Simulation summary

Crystal, Symmetry, System, Method, Remark, Result
structural model 2 of the SiO2 film on Si3N4, -, N atom (bonded to 1 H at 1.01 Å and 2 Si at 1.69 to 1.71 Å; 1.0 Å into the amorphous Si3N4 from the interface) in a stack, HSE, one small model of the interface, net charge on N from ground-state IAO population analysis -1.06 e
H_i in a-In-Ga-Zn-O (In:Ga:Zn = 5:1:6), -, "charge +1, as a hydroxyl whose O is bonded to Zn at 2.01 Å, Zn at 2.08 Å, Zn at 2.14 Å, with the next O 2.11 Å from H", r²SCAN, a learned potential made the glass; this method's wavenumbers just missed their lab check, harmonic vibrational frequency of the O-H stretch 3593 cm⁻¹; interatomic distance of the O–H bond 0.974 angstrom; H Bader charge 0.59 e
Al(111) (clean surface), -, "O atom (bonded to H and C, and to Al of the surface) of intact adsorbed MeOH, coverage 0.91 per nm²", PBEsol ΔSCF on r2SCAN+rVV10 geometries, "its lab check passed, but had no case like this", O 1s core-level binding energy relative to E_F (calibrated against one experimental peak) 534.11 eV
Ir(C2H4)2 adsorbed at the (011) face of IrSi with Si termination (axis convention b < a < c), -, -, rev-vdW-DF2, this method missed its lab check, "E_form (ref. Ir(s), CH4(g), H2(g)) 2.85 eV"
amorphous-phase InGaZnO4, -, "O atom (bonded to 2 In, 1 Ga and 1 Zn; 3.99 Å from the defect) at interstitial H (charge -1; as a hydroxyl; nearest metals Zn at 2.2 Å, Zn at 2.4 Å, In at 2.8 Å, Ga at 2.9 Å and Zn at 3.1 Å)", r²SCAN, "not checked against measurements; a learned potential made the glass; metals trap two of the electrons, and in HSE06 such forms are almost never as stable as charge +1; includes a lasting rearrangement of the glass; without the cell's charged background, about 0.2 eV higher per unit of positive charge; with the core hole its sign may differ", "O 1s XPS binding energy shift (initial-state approximation) referenced to the mean of all O sites in the defect-free film -0.30 eV; O 1s binding energy shift in the initial-state approximation, relative to the same atom without the defect -0.63 eV"
gas-phase dissociative ionization e⁻ + ZrCp(NMe2)2 → Zr(NMe2)2 + Cp⁺ + 2 e⁻, -, -, PBE0-D3(BJ)//ωB97X-D3(BJ), not checked against measurements; a ground state's spin is unsure, thermochemical onset at 0 K 12.64 eV
180° domain wall on the (10-10) plane in wurtzite CuBr, -, "the zigzag inversion boundary IDB*, at +3% biaxial strain across the polar axis", HSE06 on r2SCAN+rVV10 geometries, not checked against measurements, "domain wall energy per unit area 68.1 mJ/m²; ΔE‡ for a one-step displacement of the whole domain wall, per wall area 104.0 mJ/m²"
CH3N(C)CH3(ads) → CH3N(C)CH2(ads) + H(ads) on the Ru(0001) surface, -, -, rev-vdW-DF2, this method missed its lab check, reaction barrier measured from the adsorbed reactant 0.83 eV
NiAl, Pm-3m, "free-standing 0.74 nm thick (111) film, 9 atomic layers, both faces Al-terminated, 300 K, current along [1-21]", RPBE on rescaled r2SCAN geometries, not checked against measurements, ballistic Landauer conductance per unit width at μ − E_F = -0.2 eV 9.32 G₀/nm; ballistic Landauer conductance per unit width at μ − E_F = -0.1 eV 9.24 G₀/nm; ballistic Landauer conductance per unit width at μ − E_F = +0.1 eV 9.42 G₀/nm; ballistic Landauer conductance per unit width at μ − E_F = +0.2 eV 8.75 G₀/nm
vitreous SnO2, -, "reaction Sn-O + HF → Sn-F + H-O of one molecule with one Sn-O bond, at one 2.05 Å bond picked for a low transition state, with the attacked Sn bonded to 5 O, and the leaving O to 3 Sn at angles of 106° and 126° to the bond", PBE0-D3(BJ) on r2SCAN+rVV10 geometries, a learned potential made the glass, calculated zone-center band gap of the bare supercell before adding the molecule 3.08 eV
amorphous HfO2 surface bearing 6.7 OH groups per nm², -, "reaction O-H* + SiPh(OMe)3 → O-SiPh(OMe)2* + MeOH (SiPh(OMe)3 = trimethoxy(phenyl)silane), 1.19 nm² cell", r2SCAN+rVV10, one patch of a glass that a learned potential made; the saddle covers only part of the step, net Bader charge of the reacting Si atom at the TS 3.23 e
tetragonal YBi2Cu2O4Se2, "I4/mmm, no. 139", r2SCAN structure, GGA-PBEsol, -, ballistic conductance per unit area across the (001) plane 0.0358 ×10¹⁵ S/m²; ballistic conductance per unit area across the (100) plane 0.212 ×10¹⁵ S/m²; ballistic conductance per unit area across the (110) plane 0.201 ×10¹⁵ S/m²; ballistic conductance per unit area across the (101) plane 0.210 ×10¹⁵ S/m²; ballistic conductance per unit area across the (111) plane 0.200 ×10¹⁵ S/m²
HF attack on a Si(OH)2F-OSi(OH)3 cluster representing SiO2 with Si–O bond rupture in aqueous medium, -, "3 further explicit waters, etchant at 1 mol/L, associative path", LC-ωPBE-D3(BJ)/SMD//B3LYP-D4, this method missed its lab check, Gibbs free energy of the product complex relative to the separated reactants at 25 °C 21.7 kJ mol⁻¹
the asymmetric 45.0° grain boundary (4 -4 1)/(-1 -14 10) (Σ99) in fcc Rh, -, -, r²SCAN, not checked against measurements, grain boundary energy per unit area 1.66 J/m²
amorphous Al2O3 surface bearing 7.2 OH groups per nm², -, "reaction O-H* + MoCl5 → O-MoCl4* + HCl at a full inhibitor layer of aniline (bound by aniline + OH* → C6H6N* + H2O; 4.5 per nm²), 1.11 nm² cell, gas at 10 Pa", transition-state theory on optB88-vdW//r2SCAN+rVV10, "not checked against measurements; from a constrained structure, not a true saddle; one patch of a glass that a learned potential made; the final products' energy is unknown; the slab has a lower form; with estimated vibrations", "log10 of the net rate per site in s⁻¹ at 250 °C, ignoring competing reactions -37.6; log10 of the net rate per site in s⁻¹ at 400 °C, ignoring competing reactions -29.8; log10 of the net rate per site in s⁻¹ at 550 °C, ignoring competing reactions -24.7"
"Pca2₁ Hf0.5Zr0.5O2 with 6.25% Gd on cation sites, compensated by vacancies on 1.56% of O sites", -, "(111) film at -1% biaxial strain, one quasi-random Hf15Zr15Gd2O63 cell", r²SCAN, not checked against measurements, a-axis length 5.255 angstrom; unit-cell parameter b 5.056 angstrom; lattice constant c 5.102 angstrom